With r²SCAN+rVV10, we obtain for ZnIn<sub>2</sub>SnSb<sub>4</sub>(001) (I-42m) (outermost layer a half-occupied layer of Sb, subsurface 2 In, from the bulk band edges) an ionization potential (IP) of 4.6 eV. Calculations on Te vacancy in Mg4Te3S (Pmn21) (site 2a at 0 0.16 0.61) with DD-RSH-CAM yield a (2+/0) defect level above the top of the valence band of 2.43 eV, a (2+/0) defect level below the bottom of the conduction band of 1.60 eV, a (0/-) defect level above the top of the valence band of 3.39 eV, a (0/-) defect level below the bottom of the conduction band of 0.64 eV, a (-/2-) defect level above the top of the valence band of 3.78 eV and a (-/2-) defect level below the bottom of the conduction band of 0.25 eV. With r²SCAN+rVV10 with HSE06 band edges, we obtain for a native S interstitial in Rb<sub>2</sub>AgNbS<sub>4</sub> (Fddd) (remark: further charges may be stable) a number of unpaired electrons in the +1 charge state of 1 and a number of unpaired electrons in the 0 charge state of 0.00. With r²SCAN+rVV10 with HSE06 band edges, we obtain for a Te-site vacancy in BiSiTe<sub>3</sub> (R-3) (under the most favorable growth conditions for the defect) (remark: further charges may be stable) a defect formation enthalpy with the Fermi energy at midgap of 1.61 eV.